Simulation summary

[M05-2X] Te2Se (No. 160), -2.4% biaxial strain in the (0001) plane: calculated smallest direct gap = 2.909 eV
[MS2] Cs2KZrOF5 (No. 107): calculated smallest direct gap = 5.484 eV
[DD-RSH-CAM] C6H2Br4 (No. 14): calculated smallest direct gap = 5.878 eV
[DD-r2SCANH] KCN (potassium cyanide) (No. 59): calculated smallest direct gap = 10.31 eV